Calculated properties

trigonal GaInScN3(11-20) surface (space group P3m1), slab thickness = 6.3 Å by RPBE -> IP 4.15 eV
orthorhombic ZrPbS3(010) surface (space group Pnma), slab thickness = 5.6 Å by DFT (PBEsol) -> IP 5.38 eV